First-principles data

Task: estimate the Boltzmann equation in PET-MAD, on a structure that the potential relaxed and DFT didn't result for Cu2AlS3 (space group Cc) (temperature: 300).
Answer: four-phonon scattering rate normalized to the total rate for heat-carrying phonons at 300 K (BTE with MLP force constants) 15.5 %, κ-weighted median phonon MFP (MLIP, BTE, 300 K) 199.4 nm, κph(300 K) along a from Boltzmann transport with a machine-learned force field 11.11 W/m-K, lattice contribution to the thermal conductivity along b at 300 K (Boltzmann transport, ML interatomic potential) 8.41 W/m-K and lattice thermal conductivity along the c axis at 300 K (BTE, MLIP) 10.83 W/m-K

Task: estimate the Boltzmann equation in PET-MAD, on a structure that the potential relaxed and DFT didn't result for Cu₂SiSe₃ (space group Cc, no. 9) (temperature: 300).
Answer: four-phonon scattering rate normalized to the total rate for heat-carrying phonons at 300 K (BTE with MLP force constants) 14.3 %, κ-weighted median phonon MFP (MLIP, BTE, 300 K) 103.7 nm, κph(300 K) along a from Boltzmann transport with a machine-learned force field 3.22 W/m-K, lattice contribution to the thermal conductivity along b at 300 K (Boltzmann transport, ML interatomic potential) 2.61 W/m-K and lattice thermal conductivity along the c axis at 300 K (BTE, MLIP) 3.58 W/m-K